Compound  Space group  Theory  Result
MgPtAsO6  P-31c  r²SCAN  volume per atom 10.5 Å3/atom
MnGaTaO6  P42nm  r2SCAN+U  Bader partial charge averaged over Mn sites 2.07 e; Bader partial charge averaged over Ga sites 2.05 e; Bader partial charge averaged over Ta sites 3.06 e; Bader partial charge averaged over O sites -1.20 e
orthorhombic Ca4Pt intermetallic  Cmce  r2SCAN+rVV10  Bader partial charge averaged over Ca sites 0.79 e; Bader partial charge averaged over Pt sites -3.17 e
tetragonal Y2Ni3ZnGa4 intermetallic  P-4m2  r²SCAN  shear modulus G 38.3 GPa; Young modulus 103 GPa; Poisson ratio (ν) 0.35; crystal density 7.05 g cm⁻³; hydrostatic bulk modulus 113 GPa; A_U 0.26